Calculated properties

According to a mean-field microkinetic model on r²SCAN+rVV10//rev-vdW-DF2 (worse than guessing on published processes), thermal ALD of Ru on Ru(10-15) from Ru(tmm)(CO)3, then H2 (doses: 10 Pa for 2 s then 100 Pa for 10 s, with 5 s purges, tmm: trimethylenemethane) (remark: this model missed its lab check; every site acts as a step edge in the model; the precursor already loosens a ligand as it lands; the model has no sink for the precursor's carbon, so any that stays limits growth; self-limited growth, with solid C favoured) has a net areal density of Ru atoms added per cycle at 300 °C of 0.81 atoms/nm² and a net areal density of Ru atoms added per cycle at 400 °C of 0.77 atoms/nm².
At the rev-vdW-DF2 level, an ordered monolayer of the alkyne C20H38 (R-C≡CH → RCC* + ½ H2, R = octadecyl) on bare Cu(111) (remark: this kind of calculation missed its lab check) shows an optimal packing density among 3.64, 4.55 and 5.21 (lowest energy per molecule) of 3.64 molecules/nm².
At the rev-vdW-DF2 level, the reaction Al(Me-amd)(C2H5)2* → Al(Me-amd)(C2H5)* + C2H5* on Al-terminated RuAl(100) (Me-amd: N,N'-dimethylacetamidinate) shows an Al–C distance in the transition state, breaking bond of 3.53 angstrom, a modulus of the imaginary harmonic frequency of the transition structure on a rigid slab of 29 cm^-1, a Bader charge on the adsorbate in the transition state (net) of -2.09 e and a zero-point energy contribution to the forward activation barrier of -0.08 eV.
According to r²SCAN on r²SCAN+rVV10 geometries, reacted XeF2 (split into FXe (on O) and F (on Si)) on amorphous SiO2 with 4.1 OH per nm² (coverage 0.69 per nm²) (remark: one small patch, and a learned potential made the glass; the surface is metastable, as it has a lower form; other products may be lower) has a vacuum-level shift upon adsorption (vs. the adsorbate-free surface) of 0.17 eV.